Simulation summary

With PBEsol, we obtain for TaNiB2 in No. 62 (r2SCAN structure, axes b < a < c) a product ρλ of resistivity and mean free path (constant mean free path, along a) of 15.2 ×10⁻¹⁶ Ω m², a product ρλ of resistivity and mean free path (constant mean free path, along b) of 20.7 ×10⁻¹⁶ Ω m², a product ρλ of resistivity and mean free path (constant mean free path, along c) of 52.2 ×10⁻¹⁶ Ω m² and a product ρλ of resistivity and mean free path (constant mean free path, from the conductivity's mean over directions) of 22.5 ×10⁻¹⁶ Ω m².